[DFT (r2SCAN)] Al1 C1 Ta2 [No. 194], boron hopping between interstitial positions, B on the C site with that atom kicked out in the ground state, at the highest saddle point for 3D diffusion, where B has 2 C and 1 Ta neighbors: shortest B-C distance = 1.57 Å, shortest B-Ta distance = 2.01 Å, distance of B from the nearest ideal Ta site = 1.51 Å, length of B's hop = 3.69 Å